First-principles data

With PBEsol, we obtain for the K2TlBr3 (001) surface [No. 71] (13.9 Å thick film) an electron affinity of 1.5 eV. With r2SCAN+rVV10, we obtain for the (010) surface of PbCdSn2Te4 [C2/m] (11.1 Å film) an electron affinity of 4.1 eV. With r2SCAN+SOC, we obtain for the (110) surface of Tl2Pb2Se3 [C2/m] (8.2 Å film) an electron affinity of 3.5 eV. Calculations on the ordered PbS0.8Se0.2 (001) surface [No. 87] (11.9 Å thick film) with PBEsol yield an electron affinity of 3.3 eV. With r2SCAN, we obtain for the ordered PbSe0.8Te0.2 (010) surface [No. 71] (9.3 Å thick film) an electron affinity of 3.6 eV. Calculations on the YInGaN3 (100) surface [No. 4] (10.6 Å thick film) with SCAN+rVV10 yield an electron affinity of 4.4 eV. Calculations on the BiAs3Se6 (010) surface [No. 11] (7.7 Å thick film) with r2SCAN yield an electron affinity of 4.6 eV. With HSE06, we obtain for the InGeBr3 (10-11) surface [No. 148] (12.2 Å thick film) an electron affinity of 3.2 eV. Calculations on a (11-20) slab of SrIn2SnO6 (~11 Å thick, indexed on the ordered crystal's axes, outermost O replaced by S) with HSEsol yield an electron affinity of 4.5 eV. With HSE06, we obtain for the MgBe2N2 (10-11) surface [No. 164] (11.4 Å thick film) an electron affinity of 0.9 eV. Calculations on a sheet of VOF3 [P21/c] (2 layers) with rVV10 yield an electron affinity of 6.6 eV. Calculations on the layered LiRhO2 (11-20) surface (6.1 Å thick film) with HSE06 yield an electron affinity of 3.8 eV. Calculations on the LiUN2 (001) surface [No. 141] (5.5 Å thick film) with HSE06 (remark: doubtful) yield an electron affinity of 1.3 eV. With HSE06+D3, we obtain for a two-dimensional crystal of ordered Hf0.6Zr0.4S0.8Se1.2 [No. 8] (2-layer-thick film) (remark: doubtful) an electron affinity of 5.0 eV. With HSE06, we obtain for a two-dimensional crystal of WO2F2 (tungsten dioxydifluoride) [No. 9] (2-layer-thick film) an electron affinity of 6.5 eV. Calculations on the ordered CaCuP0.5As0.5 (11-20) surface [No. 187] (4.1 Å thick film) with r2SCAN yield an electron affinity of 2.8 eV.